CoPt2 (Immm) / r²SCAN / interband part of Im ε(ω) at a photon energy of 3 eV 14 / interband part of Im ε(ω) at a photon energy of 5 eV 5.6
Ba3Rh2Zn4 (C2/m) / r²SCAN / interband part of Im ε(ω) at a photon energy of 0.5 eV 64 / interband part of Im ε(ω) at a photon energy of 0.75 eV 37 / interband part of Im ε(ω) at a photon energy of 1 eV 26 / interband part of Im ε(ω) at a photon energy of 1.25 eV 22 / interband part of Im ε(ω) at a photon energy of 1.5 eV 20 / interband part of Im ε(ω) at a photon energy of 2 eV 16